Calculated properties

Crystal	Symmetry	Case	Theory	Result
Zr3Ni4Sb2As2	I-42m	-	r2SCAN meta-GGA	electron Frohlich coupling 0.141; electron polaron binding 4.2 meV; electron polaron mass 0.46 m_e; hole Frohlich coupling 0.242; hole polaron binding 7.2 meV; hole polaron mass 1.2 m_e
Sr3Al2MoO9	P-3m1	-	r2SCAN + SOC	undoped conductivity over relaxation time (900 K) 0.00051 ×10¹⁸ per Ω m s
huntite-type NdGa3(BO3)4	-	T = 600 K	r2SCAN meta-GGA	median free path (heat carriers) 5.0 nm; median speed (heat carriers) 2.7 km/s; median lifetime (heat carriers) 1.7 ps
Na2PtTeO6	P-31c	at 300 K	r2SCAN meta-GGA	lattice thermal conductivity (a) 12 W/(m K); lattice thermal conductivity (b) 12 W/(m K); lattice thermal conductivity (c) 2.6 W/(m K)
Fe3B7O14	Cc	T = 600 K	r2SCAN+U	cubic forces at classical thermal displacements percent of harmonic 15; four phonon percent of heat carrying phonons scattering 5; tunnelling percent of conductivity 19
La2YScS6	P21/c	mobile electrons	r2SCAN + SOC	Seebeck coefficient at 300 K (doping 1e+18 per cm³) -556 μV/K; Seebeck coefficient at 300 K (doping 1e+19 per cm³) -360 μV/K; Seebeck coefficient at 300 K (doping 1e+20 per cm³) -190 μV/K; Seebeck coefficient at 300 K (doping 1e+21 per cm³) -99 μV/K
wurtzite AlN	P63mc	-	r2SCAN meta-GGA	mean on site force constant (Al) 352 N/m; mean on site force constant (N) 349 N/m
InAlO3	R-3	T = 600 K	r2SCAN meta-GGA	lattice thermal conductivity (a) 5.9 W/(m K); lattice thermal conductivity (b) 5.9 W/(m K); lattice thermal conductivity (c) 6.3 W/(m K)